{"formula": "ScIrBi", "sg": "#216", "case": "neutral iridium vacancy (V_Ir), relative to the pure elements, supercell of 24 atoms", "xc": "HSE06 hybrid DFT", "remark": "doubtful: it includes the strain energy of another functional's geometry", "ΔE_f [eV]": 1.13}
{"formula": "CaInClBr2", "sg": "#63", "case": "neutral bromine vacancy (V_Br), relative to the pure elements, supercell of 30 atoms", "xc": "r2SCAN+rVV10", "ΔE_f [eV]": 4.24}
{"formula": "Ga7P6As", "sg": "#8", "case": "neutral arsenic-on-phosphorus antisite (As_P) (site 6 of 6), relative to the pure elements, supercell of 28 atoms", "xc": "MS1", "remark": "doubtful: it includes the strain energy of another functional's geometry", "ΔE_f [eV]": 0.21}
{"formula": "Hf6PdAs2", "sg": "P31m", "case": "neutral Hf interstitial, 27-atom cell, from the pure elements", "xc": "r2SCAN+rVV10", "ΔE_f [eV]": 4.14}
{"formula": "ordered ZrPtGa0.5Al0.5", "sg": "#187", "case": "neutral gallium-on-zirconium antisite (Ga_Zr), relative to the pure elements, supercell of 36 atoms", "xc": "TM", "remark": "doubtful: it includes the strain energy of another functional's geometry", "ΔE_f [eV]": 1.48}
{"formula": "Al5As4Sb", "sg": "Imm2", "case": "neutral As vacancy (site 1 of 2), 30-atom cell, from the pure elements", "xc": "HSE06 hybrid DFT", "ΔE_f [eV]": 4.42}
{"formula": "In3N2P", "sg": "#156", "case": "neutral phosphorus vacancy (V_P) (site 1 of 2), relative to the pure elements, supercell of 36 atoms", "xc": "r2SCAN meta-GGA", "ΔE_f [eV]": 0.41}
{"formula": "Ba2Sr2Pd", "sg": "#123", "case": "neutral palladium vacancy (V_Pd), relative to the pure elements, supercell of 30 atoms", "xc": "GGA-PBEsol", "ΔE_f [eV]": 1.02}
{"formula": "Sr2FeNbO6", "sg": "#14", "case": "neutral oxygen vacancy (V_O) (site 3 of 3), relative to the pure elements, supercell of 40 atoms", "xc": "HSE06 hybrid DFT", "remark": "not the ground state; doubtful: it includes the strain energy of another functional's geometry", "ΔE_f [eV]": 4.63}
{"formula": "Ru3NiAl6", "sg": "#38", "case": "neutral aluminum vacancy (V_Al) (site 2 of 6), relative to the pure elements, supercell of 30 atoms", "xc": "r2SCAN-L", "remark": "doubtful: it includes the strain energy of another functional's geometry", "ΔE_f [eV]": 1.98}
{"formula": "Hf2GaN", "sg": "#194", "case": "neutral hafnium vacancy (V_Hf), relative to the pure elements, supercell of 32 atoms", "xc": "HSE06 hybrid DFT", "remark": "doubtful: it includes the strain energy of another functional's geometry", "ΔE_f [eV]": 2.82}
{"formula": "Al4PAsSb2", "sg": "Amm2", "case": "neutral As vacancy, 48-atom cell, from the pure elements", "xc": "GGA-PBEsol", "remark": "doubtful", "ΔE_f [eV]": 3.30}
{"formula": "Rh2CuAl8", "sg": "#12", "case": "neutral copper-on-rhodium antisite (Cu_Rh), relative to the pure elements, supercell of 33 atoms", "xc": "GGA-PBEsol", "ΔE_f [eV]": 1.90}
{"formula": "Y2Sc2GaN5", "sg": "#166", "case": "neutral yttrium vacancy (V_Y), relative to the pure elements, supercell of 30 atoms", "xc": "TM", "remark": "doubtful: it includes the strain energy of another functional's geometry", "ΔE_f [eV]": 8.72}
{"formula": "HfSnS2Te2", "sg": "#156", "case": "neutral sulfur vacancy (V_S) (site 1 of 4), relative to the pure elements, supercell of 36 atoms", "xc": "MS-B86bl", "remark": "doubtful: it includes the strain energy of another functional's geometry", "ΔE_f [eV]": 3.30}
{"formula": "V2AlN", "sg": "R-3m", "case": "neutral Al vacancy, 28-atom cell, from the pure elements", "xc": "vdW-DF2", "remark": "doubtful: it includes the strain energy of another functional's geometry", "ΔE_f [eV]": 1.73}